First-principles data

| Crystal | Space group | Theory | Result |
|---|---|---|---|
| LiTlO | R-3m | r²SCAN+rVV10 shifted to the HSE06 gap | computed onset energy in excess of the band gap E<sub>g</sub> 0.32 eV; E<sub>onset</sub> (direct absorption, α = 10/μm) 2.46 eV; α<sub>dir</sub>(589 nm) 0.00 per μm; ideal solar cell efficiency η (thickness L = 0.5 μm, direct absorption) 11.8 % |
| Tl3Ce3US8 | R-3m | r²SCAN+rVV10 | magnitude of the Ce spin magnetic moment with spin-orbit coupling 0.97 μ_B; magnitude of the U spin magnetic moment with spin-orbit coupling 1.75 μ_B; total spin magnetic moment with spin-orbit coupling 4.85 μB per formula unit |
| triclinic C<sub>11</sub>H<sub>16</sub>N<sub>6</sub>O<sub>6</sub> | No. 2 | r²SCAN+rVV10 | valence-band hole effective mass at an angle of 3° to a 6.6 m₀; hole mass m<sub>h</sub> at 4° off the b-axis 16 m₀ |
| rhombohedral LaAg<sub>2</sub>Zn<sub>9</sub> | No. 166 | r2SCAN | imaginary part of the interband dielectric function at 3 eV 15; imaginary part of the interband dielectric function at 5 eV 4.7 |
| tetragonal Li<sub>2</sub>LaNpF<sub>8</sub> | No. 82 | HSE06 | computed minimum direct band gap 4.08 eV |
| CaPd5Si | P4/mmm | r2SCAN | enthalpy of formation -0.6 eV atom⁻¹ |
| trigonal Y<sub>3</sub>AsTe<sub>2</sub> | No. 164 | r²SCAN+rVV10 | volume per atom 27 Å^3/atom |
| triclinic Na<sub>4</sub>Fe<sub>3</sub>AlO<sub>8</sub> | No. 1 | r²SCAN+U shifted to the HSE06 gap | principal index of refraction at λ = 589 nm with vibration direction 17° from c 1.79; n (λ = 589 nm, E at 13° to a) 1.80; RI at 589 nm (vibration direction 21° from b) 1.81 |
| trigonal RbYVCl<sub>6</sub> | No. 163 | r²SCAN+U+rVV10 | zz component of the Rb electric-field-gradient tensor in its principal axis system -2.73 ×10²¹ V/m²; quadrupole asymmetry parameter for rubidium 0.00; magnitude of e²qQ/h at the Rb site 8.82 MHz; highest zero-field quadrupole resonance frequency of the Rb nuclei 4.41 MHz; zz component of the Y electric-field-gradient tensor in its principal axis system 1.27 ×10²¹ V/m²; quadrupole asymmetry parameter for yttrium 0.00 |
| C37H28O4 | I-4 | r²SCAN + SOC | valence-band spin-splitting energy 0.00 meV; CB spin splitting 0.00 meV |
| CeCoSi | P4/nmm | r2SCAN | volume per atom 19 Å^3/atom |
| trigonal LiGaZrCl<sub>6</sub> | No. 163 | r²SCAN+rVV10 | NN Zr–Cl separation 2.48 Å; NN Li–Cl separation 2.54 Å; NN Ga–Cl separation 2.94 Å |
| triclinic C<sub>18</sub>H<sub>20</sub>CuN<sub>2</sub>O<sub>10</sub>S<sub>2</sub> | No. 2 | HSE06 | maximum absolute local magnetic moment on Cu (atomic-sphere integration) 0.72 μ_B |
| tetragonal YRu<sub>2</sub>B<sub>2</sub> | No. 139 | r2SCAN | plasma frequency ω<sub>p</sub> 4.12 eV; rms band velocity at the Fermi level 5.09 ×10⁵ m/s; ρ·λ 15.0 ×10⁻¹⁶ Ω m²; smallest intraband plasma frequency 2.94 eV; plasma frequency along the direction where it is highest 4.60 eV; ρλ product along the best axis 12.1 ×10⁻¹⁶ Ω m² |
| orthorhombic ordered LaIn<sub>2.5</sub>Ga<sub>0.5</sub> | No. 38 | r2SCAN | imaginary part of the interband dielectric function at 0.5 eV 49; imaginary part of the interband dielectric function at 0.75 eV 46; imaginary part of the interband dielectric function at 1 eV 57; imaginary part of the interband dielectric function at 1.25 eV 53; imaginary part of the interband dielectric function at 1.5 eV 47; imaginary part of the interband dielectric function at 2 eV 24 |
| monoclinic Ni<sub>3</sub>PdTe<sub>8</sub> | No. 12 | r²SCAN+rVV10 | DOS at E<sub>F</sub> with SOC 0.47 per eV per atom |